Calculated properties

reaction Rh(acac)(cod)* + H* → Rh(cod)* + Hacac* on Rh(100), Hacac: acetylacetone (enol), acac: acetylacetonate, cod: 1,5-cyclooctadiene by harmonic transition-state theory on RPBE//rev-vdW-DF2 (remark: the saddle is only one stage's, and another may be higher; DFT didn't follow the whole path) => lg(kf/s⁻¹) at 200 °C, site-normalised, unit coverages 4.0, lg(kf/s⁻¹) at 300 °C, site-normalised, unit coverages 5.7, lg(kf/s⁻¹) at 400 °C, site-normalised, unit coverages 6.8, 300 °C reverse rate constant per site at unit coverages, log10(k/s⁻¹) -0.8
In-Zn-O in the amorphous phase (In:Zn at. ratio 1:3), O atom (bonded to 4 Zn; 2.67 Å from the defect) at interstitial H (charge -1; as a hydroxyl; nearest metals Zn at 2.4 Å, Zn at 2.7 Å, Zn at 2.7 Å, In at 2.8 Å and In at 2.9 Å) by LAK on r²SCAN geometries (remark: such values missed their lab check; a learned potential made the glass; it may ionize in a larger cell; metals trap two of the electrons, and in HSE06 such forms are almost never as stable as charge +1; includes a lasting rearrangement of the glass) => ¹⁷O quadrupolar coupling constant C_Q -1.71 MHz
Si2CN4 (Aea2, #41), Mo on the Si site (Mo_Si), Δμ_Mo = -1.71 eV, Δμ_Si = -2.98 eV, relative to the elemental phases by r²SCAN with HSE06 band edges (remark: the host itself is unstable; the chemical potentials are unsure; an unsure finite-size correction; not checked against measurements) => E_form at the VBM (q = -3) 16.85 eV, E_form at the VBM (q = -4) 22.70 eV
reaction Pt(CH3)2(CO)2* → Pt(CH3)(CO)2* + CH3* on Si-terminated PtSi(011) (axes b < a < c) precovered with 5.7 Cl per nm², slab cell with a surface area of 1.58 nm² by RPBE//rev-vdW-DF2 => transition-state level on the energy profile, with the gas-phase reactant as zero 3.52 eV
formation of Si(OH)3(OP(O)(OH)2) and CH3OH from Si(OH)3(OCH3) and H3PO4 in water, 1 M undissociated species in pure water, implicit solvent only by r²SCAN-D4/SMD//B3LYP-D4 (remark: checked against only a few measurements) => ΔG_rxn at 25 °C -2.0 kJ/mol
breakdown of CCC already adsorbed on Al/Co-terminated CoAl(110) into C2* and adsorbed C by r²SCAN+rVV10//rev-vdW-DF2 (remark: not checked against measurements; the energy of spin polarization is rev-vdW-DF2's; the program warned about an electronic state; the slab's lower magnetic state isn't used) => reaction energy E_rxn, non-interacting separate adsorbates -0.11 eV
adsorbate-free Ir(111), C atom (bonded to 3 H and B, and to Ir of the surface; one of 3 alike) of intact adsorbed BMe3, adsorbate coverage of 0.98 per nm² by PBEsol ΔSCF on r²SCAN+rVV10 geometries (remark: not checked against measurements; at best metastable, as a reacted form is lower) => core-level C 1s binding-energy shift (relative to C bonded to 3 H and B in gaseous BMe3, after adding the adsorbate-free surface's work function) -0.62 eV
Sr5Ti4O13 (Ruddlesden–Popper) with 2 Al-for-Ti substitution(s) and 1 O vacancy per 2 f.u., lowest-energy ordering found, relaxed to zero stress, SG C2, in-plane axes of the ideal Ruddlesden-Popper cell labeled a ≤ b by PBEsol on r²SCAN+rVV10 geometries (remark: not checked against measurements) => mean Z*aa(Sr) 2.43 e, mean strontium dynamical effective charge along the b axis 2.43 e, average dynamical effective charge of strontium in the c direction 2.69 e, mean Z*aa(Ti) 6.61 e, mean titanium dynamical effective charge along the b axis 6.61 e, average dynamical effective charge of titanium in the c direction 6.09 e
Mo-site Al at the commensurate tetragonal MoSi2(110)/TiN(111) heterointerface, N-terminated on the TiN side, optimal segregation site, A = 0.71 nm² per solute, coincidence lattice of 4:9 surface meshes, azimuthal rotation 0.1°, TiN strained by 0.9% and 0.6% by r2SCAN meta-GGA (remark: an idealized interface, with no sites tried inside the TiN) => shortest Al–N interatomic distance involving the solute 1.99 angstrom, shortest Al–Si interatomic distance involving the solute 2.46 angstrom, Bader partial charge of the Al impurity atom 2.30 e, volume of the Voronoi polyhedron around the Al solute 12.8 Å³
single Sr atom on free-standing monolayer 1H-MoSe2 with one Se of the top layer substituted by O by rev-vdW-DF2 on r²SCAN+rVV10 geometries (remark: not checked against measurements; assumes that the spin changes freely) => top-to-bottom penetration barrier (Eb) from the as-landed adsorbed state 5.15 eV, Eb(bottom→top) through the sheet, referenced to the landing site 4.22 eV
hydroxylated monoclinic HfO2(-111), with 2.3 terminal OH and 2.3 bridging OH per nm², then modified (OH replaced by Br: 0.8 per nm²), recoil ejection of Br from the surface, kick along the outward normal to the Br atom, which has 3 Br-Hf bonds to the surface and is outermost, 1.31 nm² cell at 0 K, one trajectory after a recoil of 5.641 eV by r²SCAN molecular dynamics => potential energy change ΔV at 14.8 fs along the trajectory 0.46 eV, potential energy change ΔV at 29.8 fs along the trajectory 1.09 eV, potential energy change ΔV at 44.8 fs along the trajectory 1.58 eV, potential energy change ΔV at 61.3 fs along the trajectory 2.02 eV, potential energy change ΔV at 79.3 fs along the trajectory 2.41 eV
α-cristobalite SiO2(101) with 4.9 single silanols per nm², reaction O-W(NtBu)2(NMe2)* + N2H4 → O-W(NtBu)2(NHNH2)* + HNMe2 (co-reactant's ligand exchange; following O-H* + W(NtBu)2(NMe2)2 → O-W(NtBu)2(NMe2)* + HNMe2; the grafted W is bonded to one O of the surface), 1.63 nm² cell by HSE06-D3(BJ)//r²SCAN+rVV10 => vacuum-referenced LUMO level of the slab after the step and desorption of any gaseous product -1.48 eV